Computed values

According to r2SCAN+rVV10, amorphous Zr-Al-O (cation ratio Zr:Al = 84:16) (remark: a learned potential made the glass) has a harmonic specific heat at 500 K of 0.579 kJ/(kg K) and a harmonic specific heat at 600 K of 0.600 kJ/(kg K).

At the r2SCAN+rVV10 level, amorphous aluminum titanium hafnium oxide (Al0.45Ti0.3Hf0.25O1.775) (remark: a learned potential made the glass) shows a harmonic specific heat at 500 K of 0.597 kJ/(kg K) and a harmonic specific heat at 600 K of 0.623 kJ/(kg K).

According to r2SCAN+rVV10, amorphous titanium zirconium niobium silicon oxide (Ti0.38Zr0.3Nb0.19Si0.13O2.095) (remark: a learned potential made the glass) has a harmonic specific heat at 100 K of 0.206 kJ/(kg K), a harmonic specific heat at 150 K of 0.327 kJ/(kg K), a harmonic specific heat at 200 K of 0.423 kJ/(kg K), a harmonic specific heat at 250 K of 0.496 kJ/(kg K), a harmonic specific heat at 300 K of 0.551 kJ/(kg K) and a harmonic specific heat at 400 K of 0.625 kJ/(kg K).

According to r2SCAN+rVV10, amorphous Te-As-Se (28 at.% As and 7 at.% Se, balance Te) (remark: a learned potential made the glass) has a harmonic specific heat at 100 K of 0.182 kJ/(kg K), a harmonic specific heat at 150 K of 0.204 kJ/(kg K), a harmonic specific heat at 200 K of 0.214 kJ/(kg K), a harmonic specific heat at 250 K of 0.218 kJ/(kg K), a harmonic specific heat at 300 K of 0.221 kJ/(kg K) and a harmonic specific heat at 400 K of 0.224 kJ/(kg K).

At the r2SCAN+rVV10 level, amorphous SiYON (27.9 at.% Si, 12.5 at.% Y, 29.8 at.% O and 29.8 at.% N) (remark: a learned potential made the glass) shows a harmonic specific heat at 500 K of 0.727 kJ/(kg K) and a harmonic specific heat at 600 K of 0.769 kJ/(kg K).

At the r2SCAN+rVV10 level, amorphous Ge/Hf-doped ZrO2 (5 cation % Ge and 5 cation % Hf) (remark: a learned potential made the glass) shows a harmonic specific heat at 100 K of 0.171 kJ/(kg K), a harmonic specific heat at 150 K of 0.271 kJ/(kg K), a harmonic specific heat at 200 K of 0.348 kJ/(kg K), a harmonic specific heat at 250 K of 0.405 kJ/(kg K), a harmonic specific heat at 300 K of 0.447 kJ/(kg K) and a harmonic specific heat at 400 K of 0.499 kJ/(kg K).

At the r2SCAN+rVV10 level, amorphous (Zr0.41Hf0.37Ge0.22)O2 (remark: a learned potential made the glass) shows a harmonic specific heat at 100 K of 0.148 kJ/(kg K), a harmonic specific heat at 150 K of 0.226 kJ/(kg K), a harmonic specific heat at 200 K of 0.288 kJ/(kg K), a harmonic specific heat at 250 K of 0.334 kJ/(kg K), a harmonic specific heat at 300 K of 0.368 kJ/(kg K) and a harmonic specific heat at 400 K of 0.412 kJ/(kg K).

According to r2SCAN+rVV10, amorphous B68Y32 oxide (remark: a learned potential made the glass) has a harmonic specific heat at 100 K of 0.246 kJ/(kg K), a harmonic specific heat at 150 K of 0.367 kJ/(kg K), a harmonic specific heat at 200 K of 0.466 kJ/(kg K), a harmonic specific heat at 250 K of 0.548 kJ/(kg K), a harmonic specific heat at 300 K of 0.617 kJ/(kg K) and a harmonic specific heat at 400 K of 0.725 kJ/(kg K).

At the r2SCAN+rVV10 level, amorphous Zr65Ti35 oxide (remark: a learned potential made the glass) shows a harmonic specific heat at 500 K of 0.615 kJ/(kg K) and a harmonic specific heat at 600 K of 0.636 kJ/(kg K).

According to r2SCAN+rVV10, amorphous As30Ge24Te46 (remark: a learned potential made the glass) has a harmonic specific heat at 500 K of 0.249 kJ/(kg K) and a harmonic specific heat at 600 K of 0.250 kJ/(kg K).

At the r2SCAN+rVV10 level, amorphous AlSiON (19.8 at.% Al, 19.1 at.% Si, 47.7 at.% O and 13.4 at.% N) (remark: a learned potential made the glass) shows a harmonic specific heat at 500 K of 0.989 kJ/(kg K) and a harmonic specific heat at 600 K of 1.05 kJ/(kg K).

At the r2SCAN+rVV10 level, amorphous hafnium barium aluminum oxide (Hf0.66Ba0.18Al0.16O1.74) (remark: a learned potential made the glass) shows a harmonic specific heat at 100 K of 0.132 kJ/(kg K), a harmonic specific heat at 150 K of 0.190 kJ/(kg K), a harmonic specific heat at 200 K of 0.237 kJ/(kg K), a harmonic specific heat at 250 K of 0.272 kJ/(kg K), a harmonic specific heat at 300 K of 0.297 kJ/(kg K) and a harmonic specific heat at 400 K of 0.331 kJ/(kg K).